First-principles data

Q: What does PBEsol give for Ca2MgZn3 (R-3m, No. 166)?
A: The resistivity times mean free path, ρλ (along c) is 10.85 10⁻¹⁶ Ω m².

Q: What does r2SCAN give for MgZrRuCu (P4mm, No. 99)?
A: The density is 7.042 g/cm³, the mean distance to the nearest neighbour is 2.719 Å, the lattice constant a is 3.261 Å, the lattice constant c is 6.213 Å and the mean distance from the Cu site to its 14 nearest neighbours is 2.976 Å.

Task: estimate the PBEsol+DMFT result for Ni3AgAu2In6 (R-3, No. 148) (+1.5% equibiaxial strain in (0001)).
Answer: largest lasting moment of a d shell in the paramagnet 0.043 μB, largest instantaneous moment of a d shell 0.959 μB and mass enhancement of the quasiparticles 1.125

Task: estimate the v2-sregTM result for rock-salt SrO (Fm-3m) (-0.8% uniaxial strain along [111]).
Answer: calculated smallest direct gap 3.331 eV
Measurements on unstrained SrO (NaCl structure, Fm-3m) find a smallest direct gap of 5.79 eV (2 K, at X).

Task: estimate the HSE06 result for Al2Sc3N5 (C2/m, No. 12).
Answer: calculated band gap 1.57 eV

Q: What does r2SCAN give for yuanjiangite (AuSn)?
A: The lowest optical phonon at the zone centre (negative if imaginary) is 48.98 cm⁻¹.

Q: What does MACE-MPA-0 (machine-learned potential) give for Ga2Te5 (digallium pentatelluride) (I4/m, No. 87) (uniaxially strained by +0.75% along [100])?
A: The energy relative to the unstrained cell is 0.182 meV/atom and the uniaxial stress, positive in tension is 0.234 GPa.

Task: estimate the PBEsol result for GaAlN2 (P4/mmm) (-2% biaxial strain in the (100) plane).
Answer: volume 8.6 Å³ per atom

Q: What does mBEEF give for Ca2IrB (R3m, No. 160) (remark: doubtful)?
A: The mean Fermi velocity is 3.914 10⁵ m/s.

Task: estimate the PBEsol result for InGa2N3 (P3m1).
Answer: volume 12.7 Å³ per atom

Q: What does r2SCAN give for V6Ga2C (Immm, No. 71) (remark: doubtful: the cell is unstable against strain in DFT)?
A: The bulk modulus is 199 GPa.

Task: estimate the HSE06 result for SrCo2As2 (I4/mmm, No. 139) (remark: doubtful: it relaxed to a cell whose proportions differ from the given one's by over 8%).
Answer: formation energy -0.52 eV per atom

Q: What does PBEsol give for half-Heusler ScRhTe ((001) in-plane biaxial strain of +2.25%, no out-of-plane cell relaxation) (remark: without LO-TO splitting)?
A: The highest zone-center phonon frequency is 214 cm⁻¹.

Task: estimate the PBEsol result for TiTa2CN2 (P-3m1, No. 164).
Answer: volume 10.3 Å³ per atom

Task: estimate the HSEsol result for Cs2PoI6 (I4/m, No. 87) (+1.5% equibiaxial strain in (001)).
Answer: calculated band gap 2.22 eV

Task: estimate the PET-OMAD-S (machine-learned potential) result for Rh5Pt (P4/mmm) (on the lattice of Pd5Pt).
Answer: lowest optical phonon at the zone centre (negative if imaginary) 78.92 cm⁻¹